DFT results

AlGa4As5 (I-4) by PBEsol (remark: doubtful) -> ⟨ε_∞⟩ 13.46, directionally averaged long-wavelength refractive index 3.669